{"compound": "BeGePSb", "space_group": "Cc", "method": "DFT-PBEsol", "remark": "without LO-TO splitting", "ω_max(Γ) [cm-1]": 610}
{"compound": "InNi₅Co₄", "space_group": "P4/mmm", "method": "DFT (r2SCAN)", "remark": "without LO-TO splitting", "ω_max(Γ) [cm-1]": 260}
{"compound": "Lu2SnTe", "space_group": "I-42d", "method": "DFT-PBEsol", "remark": "without LO-TO splitting", "ω_max(Γ) [cm-1]": 166}
{"compound": "Sn₂Co₂Ba", "space_group": "I4/mmm", "method": "PET-OMat-S (machine-learned potential)", "remark": "without LO-TO splitting", "ω_max(Γ) [cm-1]": 227}